First-principles data

1. gas-phase reaction ZnCl(NHiPr) → ZnHCl + HN=CMe2: ωB97M(2)//PBE0-D3(BJ) (remark: not checked against measurements) enthalpy of reaction at 298 K 87.0 kJ/mol
2. gas-phase reaction TaCl4(NEt2) → TaHCl4 + EtN=CHMe: ωB97M-V//PBE0-D3(BJ) (remark: not checked against measurements) enthalpy of reaction at 298 K 191.8 kJ/mol, reaction free energy at 298 K and 1 bar 135 kJ/mol, reaction free energy at 500 K and 1 bar 94 kJ/mol, reaction free energy at 700 K and 1 bar 53 kJ/mol
3. the gas-phase reaction Al(dmap)(CH3)2 → Al(CH3)2 + dmap, dmap: 1-dimethylamino-2-propoxide: optB88-vdW//PBE0-D3(BJ) (remark: not checked against measurements) enthalpy of reaction at 298 K 509.7 kJ/mol
4. gas-phase reaction TaF4(NHtBu) → TaF4(NH2) + Me2C=CH2: PBE0-D3(BJ) (remark: not checked against measurements) enthalpy of reaction at 298 K 71.0 kJ/mol, ΔS of reaction at T = 298 K and p = 1 bar 180 J/(mol K)